Computed values

MnGe (space group P213), (001) surface, 4.8 Å film by PET-OMat-S (machine-learned potential) → surface energy per unit area 1.12 J m-2
Hf2S (space group P63/mmc), (10-10) surface, 5.9 Å film by DFT (PBE) → surface energy per unit area 2.01 J m-2
SnAuCu(001) surface (space group I4/mmm), 6.5 Å slab by WC (remark: doubtful: it includes the strain energy of another functional's geometry) → surface energy per unit area 0.74 J m-2
TaAl12 (space group Im-3), (001) surface, 7.7 Å film by DFT (PBE) → surface energy per unit area 1.03 J m-2
BiRb$_{3}$(0001) surface (space group P6$_{3}$/mmc), 5.8 Å slab by optB86b-vdW (remark: doubtful: it includes the strain energy of another functional's geometry) → surface energy per unit area 0.22 J m-2
Ga$_{3}$ScC$_{3}$(11$\bar{2}$0) surface (space group P$\bar{6}$m2), 6.9 Å slab by DFT (r2SCAN) → surface energy per unit area 0.15 J m-2
ordered Ca$_{0.25}$Sr$_{0.75}$(111) surface (space group Pm$\bar{3}$m), 10.2 Å slab by DFT (PBE) → surface energy per unit area 0.36 J m-2
ordered Ga$_{0.8}$Al$_{0.2}$As(100) surface (space group I$\bar{4}$), 9.0 Å slab by PBE+D4 (remark: doubtful: it includes the strain energy of another functional's geometry) → surface energy per unit area 1.13 J m-2
NiFeB(010) surface (space group Ima2), 7.5 Å slab by DFT (PBEsol) → surface energy per unit area 3.24 J m-2
ordered Sn$_{0.5}$Ge$_{0.5}$Te(010) surface (space group Cm), 10.7 Å slab by DFT (PBEsol) → surface energy per unit area 0.38 J m-2
Cs2InAlBr4Cl2 (space group I4/mmm), (100) surface, 11.9 Å film by MACE-MPA-0 (machine-learned potential) (remark: doubtful: the cell's symmetry or starting geometry may have kept it from a lower structure) → surface energy per unit area 0.13 J m-2
Al$_{4}$La(100) surface (space group I4/mmm), 6.5 Å slab by PET-MAD-S 1.6 (machine-learned potential) → surface energy per unit area 1.04 J m-2
Ga$_{2}$InN$_{3}$(100) surface (space group Cmc2$_{1}$), 14.9 Å slab by PET-OMat-S (machine-learned potential) → surface energy per unit area 1.51 J m-2
Al$_{4}$Co$_{3}$Ru(110) surface (space group P4/mmm), 10.1 Å slab by DFT (PBEsol) → surface energy per unit area 2.44 J m-2
NiCoW$_{2}$(110) surface (space group Pmmm), 4.3 Å slab by AM05 (remark: doubtful: it includes the strain energy of another functional's geometry) → surface energy per unit area 3.06 J m-2
dhcp Co (space group P63/mmc), (0001) surface, 9.9 Å film by DFT (PBE) (remark: doubtful: it includes the strain energy of another functional's geometry) → surface energy per unit area 2.14 J m-2; vs experiment: Co (phase not stated): mean surface energy 2.282 J/m² (high temperature, printed temperature unit doubtful)